First-principles data

PBEsol + spin-orbit coupling + Boltzmann transport predicts that P-3m1 Pt2Al3(01-12) with one adsorbed Cl atom per cell (151 Å² surface cell) (remark: the same calculation in r2SCAN missed its lab check on pure metals) has a degree of diffuse electron scattering, 1 - p (0 when purely specular) of 0.583, a direction-averaged (ρ − ρ_bulk)·d per surface of a thick film of 17.40 μΩ cm nm, a surface-scattering contribution to the resistivity–thickness product per surface, thick-film limit, current along [21̄1̄0] of 4.78 μΩ cm nm, a surface-scattering contribution to the resistivity–thickness product per surface, thick-film limit, current along [011̄1̄] of 30.33 μΩ cm nm, a cross section for diffuse scattering per defect of 5.9 Å² and an increase in ρt over the clean surface, normalized to 1 defect per nm² of 1.78 μΩ cm nm.

r²SCAN+rVV10 predicts that a supported Zn_3 cluster on bare m-HfO₂(1̄11) (unreacted with the surface) (remark: this method missed its lab check) has an energy of the heaped or upright form less the flat-lying form of 0.70 eV.

harmonic transition-state theory on rev-vdW-DF2 gives the reaction Ru(tmm)(CO)* → Ru(tmm)* + CO* on Ru/Si-terminated CsCl-type RuSi(110) (tmm: trimethylenemethane) (remark: this method missed its lab check on barriers) a log₁₀ of the forward rate constant kf (s⁻¹) at 200 °C of 6.7, a log₁₀ of the forward rate constant kf (s⁻¹) at 300 °C of 7.8, a log₁₀ of the forward rate constant kf (s⁻¹) at 400 °C of 8.6 and a log10 of the reverse rate coefficient in s⁻¹ per surface site at 300 °C, for unit coverages of the reacting species of 10.5.

LAK ΔSCF on r²SCAN geometries predicts that an O atom (neighbours Ga at 1.84 Å (which has 4 O), In at 2.06 Å (4 O), In at 2.22 Å (6 O); 2.46 Å from the defect) at an O vacancy (charge +2; the missing O was bonded to 2 In and 1 Ga; nearest metals Ga at 2.1 Å, In at 2.5 Å, In at 2.5 Å, Ga at 2.6 Å and Ga at 3.3 Å) in amorphous InGaZnO₄ (remark: not checked against measurements; a learned potential made the glass; without the cell's charged background, about 0.2 eV higher per unit of positive charge) has an oxygen 1s core-level binding energy minus its mean value in the film without defects of 0.36 eV.

PBE0-D3(BJ)/SMD//B3LYP-D4 with no outer waters gives the aqueous half-reaction [MoOF3(HF)(H2O)] + H⁺ + e⁻ ⇌ [MoF4(H2O)2] (remark: the same calculation in ωB97M-V/SMD missed its lab check; the method's mean absolute error on like measurements is 0.38 V; a structure keeps a stray imaginary mode) a standard half-cell reduction potential versus SHE of 0.26 V.

ωB97M-V//ωB97X-D3(BJ) predicts that the gas-phase dissociation WO2(NEtMe)2⁻ → WO2(NEtMe) + NEtMe⁻ (remark: not checked against measurements) has a reaction energy for dissociation at 0 K of 3.85 eV.

DD-r²SCAN predicts that nitrogen in an interstitial position (Nᵢ) in alpha-quartz silicon(IV) oxide (space group P3₂21, trigonal) (in its lowest form at each charge) (remark: the supercell may bias an open shell's anisotropy; not checked against measurements) has a slope of the defect formation energy versus biaxial strain in the (001) plane (tensile positive) for charge state 0 of -53 meV/%, a strain derivative of the defect formation energy for uniaxial stress along [100] (tensile strain positive), charge state 0, minimum over defect orientations of -40 meV/% and a strain derivative of the defect formation energy for uniaxial stress along [100] (tensile strain positive), charge state 0, maximum over defect orientations of -4 meV/%.

rev-vdW-DF2//r²SCAN+rVV10 gives atomic O adsorbed on bare Ge(111), with adatoms and rest atoms (2×2) (coverage 0.60 per nm²) (remark: the same calculation in r2SCAN+rVV10 missed its lab check) an Ead (negative values indicate attraction to the surface) of -5.61 eV and an E(adsorbate/surface) − E(surface) − ½E(O₂) of -2.53 eV.